ScRu₆P₄ in No. 187 by HSE12s → density of states within about 0.4 eV of the Fermi level 0.307 states/eV per atom
Ca₅Mg in No. 187, point defect Vac_Ca⁰ (site 2 of 3), 24-site supercell by HSE06 → density of states within about 0.4 eV of the Fermi level 0.883 states/eV per atom
Zr₄BN₃ in No. 221 by r2SCAN+SOC → density of states within about 0.4 eV of the Fermi level 0.287 states/eV per atom
Y3Rh2AgIn3 in P31m, neutral Y-on-Rh antisite, 27-atom cell by r²SCAN → density of states within about 0.4 eV of the Fermi level 0.564 states/eV per atom